Simulation summary

| compound | symmetry | case | functional | calculated minimum direct band gap [eV] |
|---|---|---|---|---|
| AlBAs2 | R3m | +3% uniaxial strain along [0001], other dimensions held | PBE0@PBE | 1.972 |
| Ga1 Ge1 Sb1 Se4 | - | 2D sheet | HSE06@PBE | 0.633 |